DFT results

Q: What does SG4 give for Cs2SrSn2Se4 in C2/m?
A: The formation energy per atom is -1.06 eV atom⁻¹.

Q: What does rVV10 give for monoclinic Al2Nb2C3 in C2/m (remark: doubtful: it includes the strain energy of another functional's geometry)?
A: The formation energy per atom is 0.01 eV atom⁻¹.

Q: What does DFT (r2SCAN) give for orthorhombic zinc metastannate in Pnc2?
A: The formation energy per atom is -1.68 eV atom⁻¹.

Task: estimate the hybrid DFT (HSE06) result for Au8Ag3In2 in Cmmm (remark: doubtful: it includes the strain energy of another functional's geometry).
Answer: formation energy per atom -0.03 eV atom⁻¹

Q: What does LAK give for orthorhombic K2TlBr3 in Immm (remark: doubtful: it includes the strain energy of another functional's geometry)?
A: The formation energy per atom is -1.82 eV atom⁻¹.

Q: What does DFT (r2SCAN) give for LT-hafnium molybdate?
A: The formation energy per atom is -2.62 eV atom⁻¹.

Task: estimate the DFT (r2SCAN) result for monoclinic LiFePb2O6 in C2/c (remark: not the ground state).
Answer: formation energy per atom -1.25 eV atom⁻¹

Q: What does DFT-LDA give for rhombohedral Mg3Rh3In in R-3m (remark: doubtful: it includes the strain energy of another functional's geometry)?
A: The formation energy per atom is -0.46 eV atom⁻¹.

Task: estimate the DFT (PBEsol) result for monoclinic Ta2NiSi2 in C2/m.
Answer: formation energy per atom -0.70 eV atom⁻¹

Q: What does DFT (r2SCAN) give for monoclinic FePtNi in C2?
A: The formation energy per atom is -0.22 eV atom⁻¹.

Q: What does hybrid DFT (HSE06) give for orthorhombic ordered AgTe0.5SSe0.5 in Cmc2_1?
A: The formation energy per atom is -0.06 eV atom⁻¹.

Q: What does SevenNet-l3i5 (machine-learned potential) give for orthorhombic TiCu2 in Cmcm?
A: The formation energy per atom is -0.13 eV atom⁻¹.

Task: estimate the r²SCAN+SOC result for rhombohedral Rb4PtAs2 in R-3m (remark: doubtful: it includes the strain energy of another functional's geometry).
Answer: formation energy per atom -0.50 eV atom⁻¹

Task: estimate the HSE06+D3(BJ) result for rhombohedral ZrTeHI in R3m (remark: doubtful: it includes the strain energy of another functional's geometry).
Answer: formation energy per atom -1.10 eV atom⁻¹

Task: estimate the r²SCAN+D3(BJ) result for Ga5As4Sb in I-4m2 (remark: doubtful: it includes the strain energy of another functional's geometry).
Answer: formation energy per atom -0.37 eV atom⁻¹

Q: What does SG4 give for orthorhombic YZn2Ge2 in Cmcm (remark: doubtful: it includes the strain energy of another functional's geometry)?
A: The formation energy per atom is -0.45 eV atom⁻¹.

Task: estimate the PET-OMat-S (machine-learned potential) result for trigonal Sc9Bi3CN2 in P-3m1.
Answer: formation energy per atom -0.89 eV atom⁻¹

Q: What does PET-OMat-S (machine-learned potential) give for monoclinic EuGa in C2/m?
A: The formation energy per atom is -0.50 eV atom⁻¹.

Q: What does AM05 give for tetragonal SrLa4Te5 in I4/mmm (remark: doubtful: it includes the strain energy of another functional's geometry)?
A: The formation energy per atom is -1.60 eV atom⁻¹.

Task: estimate the PET-MAD-S 1.6 (machine-learned potential) result for monoclinic ordered Cd0.8Hg0.2S0.8Te0.2 in Cm.
Answer: formation energy per atom -0.66 eV atom⁻¹

Task: estimate the r²SCAN+D3(BJ) result for rhombohedral ordered Ga0.2Al0.8As0.2Sb0.8 in R3m (remark: doubtful: it includes the strain energy of another functional's geometry).
Answer: formation energy per atom -0.24 eV atom⁻¹

Q: What does SevenNet-l3i5 (machine-learned potential) give for tetragonal TaIr8 in I4/mmm?
A: The formation energy per atom is -0.28 eV atom⁻¹.

Q: What does rev-vdW-DF2 give for monoclinic SnNi2Se2S in C2/m (remark: doubtful: it includes the strain energy of another functional's geometry)?
A: The formation energy per atom is -0.38 eV atom⁻¹.

Task: estimate the DFT (PBEsol) result for orthorhombic zirconia in Pbcn.
Answer: formation energy per atom -3.47 eV atom⁻¹
Experimentally, ZrO2 (phase not stated) has a formation enthalpy of -1096.7 kJ/mol.

Task: estimate the DFT (r2SCAN) result for tetragonal Rb2NaZrOF5 in I4mm.
Answer: formation energy per atom -3.40 eV atom⁻¹

Task: estimate the DFT (r2SCAN) result for H3GaNF3 in Aem2.
Answer: formation energy per atom -1.72 eV atom⁻¹

Q: What does optB88-vdW give for rhombohedral MgCu9Sn2 in R-3m (remark: doubtful: it includes the strain energy of another functional's geometry)?
A: The formation energy per atom is 0.02 eV atom⁻¹.

Task: estimate the DFT (PBEsol) result for tetragonal ordered Zn2PBr0.5Cl0.5 in I-4.
Answer: formation energy per atom -0.49 eV atom⁻¹

Task: estimate the DFT (r2SCAN) result for Al3Ga5P4As4 in P-1.
Answer: formation energy per atom -0.12 eV atom⁻¹

Q: What does r²SCAN+rVV10 give for monoclinic CaMgLa4S6 in P2/m (remark: doubtful: it includes the strain energy of another functional's geometry)?
A: The formation energy per atom is -2.32 eV atom⁻¹.

Task: estimate the MACE-MPA-0 (machine-learned potential) result for monoclinic strontium yttrium tantalate in P2_1/c.
Answer: formation energy per atom -3.34 eV atom⁻¹

Task: estimate the HSE06+D3(BJ) result for monoclinic Hf3PtS8 in P2/m (remark: doubtful: it includes the strain energy of another functional's geometry).
Answer: formation energy per atom -1.50 eV atom⁻¹